DFT results

formula & space group & case & method & remark & result \\
\hline
Pt2Pd3 & I4/mmm & neutral Pd vacancy (next to 8 Pd and 4 Pt), 25-atom cell & DFT (PBEsol) & - & average DOS within approximately ±0.4 eV of the Fermi level 1.581 states/eV per atom \\
FeRh2Ge & - & (100)-oriented slab, about 8 Å thick (on the ordered crystal's own axes), with Co for the outermost Fe & DFT (PBEsol) & - & mean nearest-neighbor separation 2.494 Å; vertical height h between the lowest and highest atoms 6.183 Å; minimum distance d_min from a substitution site to any atom in the rest of the slab 2.479 Å \\
CuGe3As4 (010) & Pmn21 & 13.3 Å film & PET-OMat-S (machine-learned potential) & - & E_surf 0.43 J/m^2 \\
TaCo6Ge6 & P6/mmm & - & r2SCAN meta-GGA & - & average DOS within approximately ±0.4 eV of the Fermi level 0.586 states/eV per atom \\
caesium hexafluorotitanate (110) & Fm-3m & 6.4 Å film & r²SCAN+D3(BJ)-ATM+SOC & - & valence band maximum below the vacuum level 8.62 eV \\
TaRhGe & Pnma & - & DFT (PBEsol) & - & formation enthalpy -0.60 eV per atom \\
Sc4PdCu2Ga & R-3m & neutral Cu-on-Pd antisite, 32-atom cell, from the pure elements & r²SCAN+D3(BJ) & - & defect formation energy 1.37 eV \\
TaVB3 (001) & Cmcm & 9.1 Å film & r²SCAN+SOC & doubtful: it includes the strain energy of another functional's geometry & E_surf 3.24 J/m^2 \\